{"compound": "monoclinic HfZrO4 (hafnium zirconium oxide)", "space_group": "#12", "method": "MACE-MPA-0+D3(BJ) (machine-learned potential)", "volume [Å³/atom]": 11.0}
{"compound": "monoclinic K2BiSbTe4", "space_group": "#12", "method": "PBEsol", "lowest ω_opt(Γ) (< 0 if imaginary) [cm^-1]": 44.80}
{"compound": "tetragonal ScGeSbTe4", "space_group": "#119", "system": "(001) in-plane biaxial strain of -0.75%", "method": "PBE", "average in-plane stress (σxx + σyy)/2 (tensile > 0) [GPa]": -1.034}
{"compound": "cubic Cu3AgBr4 (copper silver bromide)", "space_group": "#215", "method": "PBEsol", "elastic modulus C44 [GPa]": 10.42, "Poisson's ratio from the Hill-averaged bulk and shear moduli": 0.425, "longitudinal wave speed cL in a polycrystal [km s⁻¹]": 3.303, "S-wave velocity of the polycrystalline material [km s⁻¹]": 1.192, "θD from elastic constants [K]": 140.8}